First-principles data

In2Ta4N5 (P-6m2)
functional: r2SCAN+rVV10
volume per atom: 12.9 Å^3/atom

Y3ZrN4 (Cmmm)
functional: r2SCAN+rVV10
volume per atom: 13.7 Å^3/atom

Sn3HfO8 (Cmmm)
functional: r²SCAN
volume per atom: 12.2 Å^3/atom

Ti2Ba3O7 (I4/mmm)
functional: r²SCAN
volume per atom: 14.3 Å^3/atom

PtAuHg2 (I4/mmm)
functional: r²SCAN
volume per atom: 18.4 Å^3/atom

Mg11Er2Si (P4/nmm)
functional: r²SCAN
volume per atom: 22.9 Å^3/atom

Ca8Mn15CoP16 (P1)
functional: r²SCAN
volume per atom: 19.3 Å^3/atom

SiAs (P63/mmc)
functional: r²SCAN
volume per atom: 23.9 Å^3/atom

Bi4La2O9 (P-1)
functional: r²SCAN
volume per atom: 17.7 Å^3/atom

Ga4Co2O9 (P-3c1)
functional: r2SCAN+U
volume per atom: 9.3 Å^3/atom

Ca2PtZn2As3 (P63/mmc)
functional: r²SCAN
volume per atom: 21.1 Å^3/atom

Mo2Zr2C3 (C2/m)
functional: r²SCAN
volume per atom: 13.2 Å^3/atom